Simulation summary

Within PET-MAD-S 1.6 (machine-learned potential), Hg3Zn2S4Te (R3m) is found to have a shear modulus (Hill average) of 17.52 GPa, a Young's modulus (Hill average) of 47.60 GPa, an elastic constant C11 of 81.62 GPa, an elastic constant C12 of 41.83 GPa, an elastic constant C13 of 39.61 GPa and an elastic constant C33 of 99.78 GPa.

HfV4Mo3 (P4/mmm) was studied in PET-OMat-S (machine-learned potential), where its lowest optical phonon at the zone centre (negative if imaginary) equals 102.9 cm⁻¹.

Mg2PtRhCu4 (I4/mmm) was studied in DFT-PBEsol, where its longitudinal speed of sound in a polycrystal equals 4.996 km/s, its transverse speed of sound in a polycrystal equals 2.646 km/s and its elastic Debye temperature equals 372.1 K.

Within r2SCAN+D3(BJ), Y2SeO5 (Aem2) is found to have a density of 4.911 g/cm³, a mean distance to the nearest neighbour of 1.916 Å, a lattice constant a of 10.67 Å, a lattice constant b of 15.87 Å, a lattice constant c of 5.380 Å and a mean distance from the Y site to its first shell of neighbours of 2.177 Å.